First-principles data

| Compound | Space group | Case | experimental value | Theory | Result |
|---|---|---|---|---|---|
| Mg$_{4}$O$_{8}$SnTi | No. 2 | -1% isotropic strain within the (001) plane | - | rigid-ion Morse (force field) | mean atomic volume 12.2 Å3/atom |
| epsilon-Co | No. 213 | (001) in-plane biaxial strain of -3.6%, no out-of-plane cell relaxation | unstrained Co (P63/mmc): saturation moment per atom = 1.8 μB (saturation magnetization) | hybrid DFT (HSE06) | magnetic moment per atom 1.87 μ_B/atom |
| GaAlPAs | Cm | - | - | DFT (r2SCAN) | average Ga-site bond length (4 nearest neighbors) 2.406 Å |
| AsSc$_{2}$Se | No. 59 | - | - | DFT (r2SCAN) | density of states within about 0.2 eV of the Fermi energy 0.383 states/eV per atom; arithmetic mean of the Voigt and Reuss shear moduli 58.50 GPa; Young's modulus E in the Hill approximation 143.5 GPa; ν$_{VRH}$ 0.226; longitudinal sound velocity v$_{l}$ (polycrystalline) 5.789 km s⁻¹; transverse sound velocity v$_{t}$ of the polycrystalline aggregate 3.443 km s⁻¹ |